Calculated properties

crystal  symmetry  case  functional  remark  result  experimental value
OH-terminated SiO2(101) (α-cristobalite, single silanols, 4.9 OH nm⁻²)  -  etch step (*O)3SiF + H2O(g) + H2O(g) → (*O)2SiF(OH) + *OH + H2O(g) (H2O breaking the Si-O back bond, with a second H2O as the proton's relay), 1.63 nm² cell  HSE06-D3(BJ)//r²SCAN+rVV10 with a CCSD(T) cluster correction  not checked against measurements  coadsorption energy E_coads of both reactant molecules (negative = bound) -1.09 eV; relative energy of the separated products (separated reactants = 0) 0.42 eV; energy change on forming the adsorbed products from the separated reactants 0.03 eV  -
thermal ALD of Ru on Ru(0001) from Ru(EtCp)(dmpd), then O3, then H2  -  doses: 10 Pa for 2 s then 100 Pa for 10 s then 100 Pa for 10 s, with 5 s purges, dmpd: 2,4-dimethylpentadienyl  a mean-field microkinetic model on r²SCAN+rVV10//rev-vdW-DF2 (worse than guessing on published processes)  this model missed its lab check; the model has no sink for the precursor's carbon, so any that stays limits growth; no sign that the precursor is stable  upper temperature limit of the ALD window (scanned from 50 to 400 °C) 400 °C  -
RhSi  #62  oxygen trapped by the silicon vacancy, O next to 2 Si and 1 Rh  DFT-r2SCAN  rough, from a coarse k-mesh  trace of the relaxation volume tensor 0.5 Å^3  -
wurtzite GaN  -  S_N-F_i complex, charge 0  DFT-r2SCAN  such values missed their lab check, which had only other elements  defect-induced change in the 2p binding energy of one gallium atom 1.9 Å from the center of the defect (initial-state model, relative to the perfect crystal) 0.21 eV; Ga 2p ΔBE (initial state, defective minus perfect crystal, 2-atom average at 2.2 Å from the defect center) 0.45 eV; defect-induced change in the 2p binding energy of one gallium atom 2.8 Å from the center of the defect (initial-state model, relative to the perfect crystal) -0.23 eV; defect-induced change in the 2p binding energy of one gallium atom 2.9 Å from the center of the defect (initial-state model, relative to the perfect crystal) -0.21 eV; defect-induced change in the 2p binding energy of one gallium atom 3.1 Å from the center of the defect (initial-state model, relative to the perfect crystal) 0.04 eV; defect-induced change in the 2p binding energy of one gallium atom 3.3 Å from the center of the defect (initial-state model, relative to the perfect crystal) 0.43 eV  -
TaP  #109  freestanding 0.65-nm-thick (112)-oriented thin film, 6 atomic layers, unlike faces with the top one Ta-terminated  PBEsol on rescaled r²SCAN geometries  not checked against measurements  energy per atom relative to the bulk crystal at 0 K 0.763 eV per atom; excess energy normalized by the nominal surface area at 0 K 2.56 J/m2  -
gaseous tris(dimethylamino)silane (SiH(NMe2)3)  -  C atom (bonded to 3 H and N; one of 6 alike), isolated molecule  r²SCAN ΔSCF on r²SCAN+rVV10 geometries  -  C 1s binding energy (referenced to the vacuum level, calibrated to one measured line) 291.11 eV; C 1s BE shift from C with 4 bonded H neighbors in CH4 vapor 0.27 eV; initial-state contribution to the C 1s core-level shift relative to C bonded to 4 H in gas-phase CH4 1.00 eV; final-state effect on the C 1s core-electron binding energy shift from C bonded to 4 H in gaseous CH4 -0.73 eV  -
SiO2 on Si(001) under 1.5% biaxial compression  -  Si atom (bonded to 1 O at 1.64 Å and 3 Si at 2.30 to 2.33 Å; 2.4 Å into the Si from the interface) in a stack  HSE06 ΔSCF  atoms' shifts narrowly missed their lab check; one small model of the interface; the frozen core made Si's shifts 12% too large in test molecules  ΔEB(Si 2p) referenced to the average line position inside the silicon 0.53 eV  -
amorphous Si3N4 film surface with NH2 and NH site densities of 4.3 and 4.3 nm⁻², respectively  -  reaction N-H* + Ru(EtCp)2 → N-Ru(EtCp)* + EtCpH (Ru(EtCp)2 = bis(ethylcyclopentadienyl)ruthenium) at a full inhibitor layer of acetic acid (bound by AcOH + NH2* → C2H3O2* + NH3; 4.3 per nm²), 1.16 nm² cell  r²SCAN+rVV10  not checked against measurements; its edge-sharing tetrahedra may be unusually reactive; one patch of a glass that a learned potential made; the slab has a lower form  reaction energy with the products still adsorbed, referenced to the separated reactants 1.42 eV; overall energy change of reaction from isolated reactants to isolated products 2.21 eV  -
H-transfer step from adsorbed SiHCH3 to the Co(0001) surface, SiHCH3* → SiCH3* + H*  -  -  r²SCAN+rVV10//rev-vdW-DF2  not checked against measurements  ΔrE for separately adsorbed species -0.24 eV  -
monoclinic HfO2  #14  La_Hf-V_O complex, charge +1, on the O site with 3 Hf at 2.04 to 2.14 Å  DFT-r2SCAN  such values missed their lab check, which had only other elements; the frozen core may make Hf's shifts 10 to 20% too large  defect-induced change in the 4f binding energy of one hafnium atom 2.8 Å from the center of the defect (initial-state model, relative to the perfect crystal) 0.17 eV; defect-induced change in the 4f binding energy of one hafnium atom 3.0 Å from the center of the defect (initial-state model, relative to the perfect crystal) 0.44 eV; defect-induced change in the 4f binding energy of one hafnium atom 3.9 Å from the center of the defect (initial-state model, relative to the perfect crystal) -0.01 eV; defect-induced change in the 4f binding energy of one hafnium atom 5.1 Å from the center of the defect (initial-state model, relative to the perfect crystal) 0.45 eV  -
a-Al2O3 with an OH site density of 7.2 sites/nm²  -  reaction O-H* + MoOCl4 → O-MoOCl3* + HCl at a full inhibitor layer of ethanol (bound by EtOH + OH* → C2H5O* + H2O; 5.4 per nm²), 1.11 nm² cell  r²SCAN+rVV10  an unconfirmed saddle; one patch of a glass that a learned potential made; the slab has a lower form  reacting H-Cl distance at the transition state 1.52 angstrom; reacting Mo-O distance at the transition state 1.86 angstrom; reacting O-H distance at the transition state 1.25 angstrom; reacting Mo-Cl distance at the transition state 3.12 angstrom  -
amorphous InGaZnO_x (In/Ga/Zn molar ratio 1/3/6)  -  O atom (of a hydroxyl; neighbours Ga at 1.98 Å (which has 4 O), Zn at 2.07 Å (5 O), Zn at 2.10 Å (4 O); H at 0.975 Å; 0.97 Å from the defect) at interstitial H (charge -1; as a hydroxyl; nearest metals Ga at 2.4 Å, Zn at 2.5 Å, Zn at 2.6 Å, Zn at 2.7 Å and Ga at 2.9 Å)  DFT-r2SCAN  such values missed their lab check; a learned potential made the glass; metals trap two of the electrons, and in HSE06 such forms are almost never as stable as charge +1; includes a lasting rearrangement of the glass  NQCC C_Q for ¹⁷O -5.66 MHz; electric-field-gradient (EFG) asymmetry η 0.05  -
interstitial H in amorphous In-Ga-Zn-O with an In:Ga:Zn atomic ratio of 5:1:6  -  162-atom sample no. 4, Fermi level at the conduction band minimum, against ½H2  HSE06 (relaxed in HSE06)  a learned potential made the glass; the activation energy is too high, to judge by measurements  sum of the lowest formation energy and the long-range migration barrier, charge +1 0.11 eV  -
MoCl3  #15  -  rev-vdW-DF2  not checked against measurements; open d shells are described poorly without a U  E_f -1.1 eV per atom  MoCl3 (phase not stated): formation enthalpy -92.5 kcal/mol, or -1 eV/atom (298 K)
gaseous Sc(OH)  -  name: hydroxoscandium  B2GP-PLYP-D3(BJ)//ωB97X-D3(BJ)  -  singlet-to-triplet electronic energy change 0.33 eV  -
N + Co system (two neutral atoms in free space)  -  lowest electronic state found, relative to the separate atoms  scalar-relativistic r²SCAN  not checked against measurements; r2SCAN's free Co atom has a configuration that isn't the lowest in CCSD(T)  interaction energy at a separation of 0.6 Å 194.0 eV; interaction energy at a separation of 0.7 Å 101.0 eV; interaction energy at a separation of 0.8 Å 54.47 eV; interaction energy at a separation of 0.9 Å 29.66 eV; interaction energy at a separation of 1 Å 15.43 eV; interaction energy at a separation of 1.1 Å 6.949 eV  -
underdense amorphous InGaZnO4 of density 5.24 g/cm³  -  O atom (bonded to 2 Ga and 1 Zn; 3.06 Å from the defect) at an O vacancy (charge +2; the missing O was bonded to 2 Ga and 1 Zn; nearest metals Zn at 2.8 Å, Ga at 3.0 Å, Ga at 3.1 Å, Ga at 3.1 Å and Zn at 3.1 Å)  HSE06 on r²SCAN geometries  such values missed their lab check; a learned potential made the glass; includes a lasting rearrangement of the glass  NQCC C_Q for ¹⁷O 5.91 MHz  -
N vacancy near the amorphous Al2O3/amorphous Si3N4 interface  -  0.3 Å into the amorphous Si3N4 from interface 1, total charge +2, reaction: H in the N vacancy → the vacancy + H on a nearby anion  HSE06 + transition-state theory with a kT/h prefactor  one path at one site in one model; not checked against measurements  log10 of the ZPE-corrected forward rate constant in s⁻¹ at 125 °C -1.0; log10 of the ZPE-corrected forward rate constant in s⁻¹ at 400 °C 4.9; log10 of the backward rate constant in s⁻¹, including ZPE correction, at 125 °C -21.1; log10 of the backward rate constant in s⁻¹, including ZPE correction, at 400 °C -6.9  -
regular As-As bond with added F near the interface of Al2O3 on As-terminated In0.5Ga0.5As(001)  -  1.2 Å into the In0.5Ga0.5As from interface 1, the upper As-terminated (001) face of In0.5Ga0.5As against Al2O3  HISS  one site in one model; shallow levels aren't counted; the passivant doesn't stay bonded at the defect; includes a wider rearrangement of the stack  thermodynamically stable charge state for EF at the In0.5Ga0.5As valence band maximum 0.00 e; thermodynamically stable charge state at EF = E_CBM in In0.5Ga0.5As -1 e  -
gas-phase reaction TiCp2Cl2 + H2O → TiCp2Cl(OH) + HCl  -  -  CCSD(T)//PBE0-D3(BJ)  not checked against measurements  heat of reaction at 298 K (ΔH, negative if exothermic) 46.0 kJ/mol  -
polar o-phase (Pca21) Hf0.5Zr0.5O2 (110) film with 8 layers of metal ions and vacuum on both sides  -  polar axis c, Hf and Zr in alternate planes, with 1 × (O replaced by NH) on each face per 37 Å² cell  HSE06 on r²SCAN+rVV10 geometries  not checked against measurements; sensitive to the arrangement of H; the k-mesh can miss a band edge  χ (bulk CBM, two-surface average) 0.98 eV  -
monoclinic β-Ga2O3 (C2/m) with 4.17% of the Ga atoms replaced by Tl (1.6×10²¹ cm⁻³)  -  dopants: neutral and periodic, site neighbors: 6 O, lattice: undoped r2SCAN, site symmetry: m, SOC: off  HSE06 on r²SCAN geometries  not checked against measurements  change in VBM energy due to doping, with the host atom cores as reference 0.006 eV; VBM spectral weight 76 %; thallium character of the valence band edge 3.5 %; conduction-band shift ΔEc relative to the undoped crystal, aligned at the host cores -0.157 eV; retained spectral weight at the conduction band minimum (CBM) 96 %; thallium character of the conduction band edge 9.9 %  -
gas-phase reaction SbH2(iPr) → SbH2 + iPr  -  -  ωB97M-V//PBE0-D3(BJ)  -  ΔH_diss(298 K) of the bond 209.5 kJ/mol; ΔG (298 K, 1 bar) 158 kJ/mol; ΔG (500 K, 1 bar) 124 kJ/mol; ΔG (700 K, 1 bar) 90 kJ/mol  -
hydroxylated anatase TiO2(001) surface with a terminal OH density of 4.7 nm⁻²  -  reaction O-H* + MoO2Cl2 → O-MoO2Cl* + HCl (first ligand exchange), 1.28 nm² cell  r²SCAN+rVV10  this method missed its lab check on barriers  relative energy of the transition state (zero = separated reactants) -0.41 eV; Eb,rev referenced to the adsorbed products 0.21 eV  -
zircon-type HfSiO4  -  Ta_Hf  G₀W₀@r²SCAN + r²SCAN relaxation energies  spin-orbit coupling matters here, and is left out; less sure for a partly filled d or f shell; the host's gap may be too narrow; not converged with the cell's size; not checked against measurements  (0/+1) level relative to the valence band maximum 5.09 eV  -
one Ir atom on defect-free freestanding single-layer GaS  -  -  RPBE on r²SCAN+rVV10 geometries  not checked against measurements; a trap on the path costs more to leave  trans-sheet penetration energy barrier measured from the as-landed position 0.56 eV  -
hydrogen-terminated Si(001)-2×1 surface  -  reaction GaCH3(g) + H* → GaH(CH3)* (insertion in a surface bond) at a surface Si atom, 2.36 nm² cell  rev-vdW-DF2//r²SCAN+rVV10  not checked against measurements  activation energy Ea measured from the adsorbed state 0.79 eV; transition state energy ETS referenced to the non-interacting reactants 0.18 eV; reverse barrier 1.26 eV  -
O atom elimination from TaO2Br upon gas-phase electron capture to leave the TaOBr⁻ anion  -  -  B2GP-PLYP-D3(BJ)//ωB97X-D3(BJ)  not checked against measurements  thermochemical threshold Eth(0 K) 5.25 eV  -
F-transfer step from adsorbed CF3C(O)CC(CF3)O to the Ir(211) surface, CF3C(O)CC(CF3)O* → CF2C(O)CC(CF3)O* + F*  -  -  r²SCAN+rVV10//rev-vdW-DF2  the same calculation in rev-vdW-DF2 missed its lab check  barrier height from the adsorbed reactant to the transition state 0.91 eV  -
the gas-phase ion-pair formation e⁻ + RhCl(CO)2 → RhCl(CO)⁻ + CO⁺ + e⁻  -  -  B2GP-PLYP-D3(BJ)//ωB97X-D3(BJ)  not checked against measurements  thermochemical threshold Eth(0 K) 13.06 eV  -
polar orthorhombic (Pca21) ZrO2  -  (001) film at -1% biaxial strain, single domain, axis 1 the long one and 3 along the polarization as counted from fluorite  r²SCAN+rVV10  not checked against measurements  stiffness tensor element c11 419 GPa; stiffness tensor element c22 394 GPa; stiffness tensor element c33 391 GPa; stiffness tensor element c23 136 GPa; stiffness tensor element c13 126 GPa; stiffness tensor element c12 175 GPa  -
amorphous InGaZnO_x (In/Ga/Zn molar ratio 4/1/1)  -  In atom (bonded to 5 O and 1 H; to 5 O without the defect; 2.12 Å from the defect) at interstitial H (charge -1; as H on metal; nearest metals In at 1.8 Å, In at 2.1 Å, Zn at 2.2 Å, Zn at 2.8 Å and Ga at 3.0 Å)  DFT-r2SCAN  not checked against measurements; a learned potential made the glass; the structure isn't a minimum in HSE06; usually not the lowest form at this charge; without the cell's charged background, about 0.2 eV higher per unit of positive charge; with the core hole its sign may differ  initial-state In 1s core-level binding energy shift relative to the In average in the defect-free film -0.15 eV; In 1s binding energy shift without final-state effects, relative to the same atom in the absence of the defect -0.13 eV  -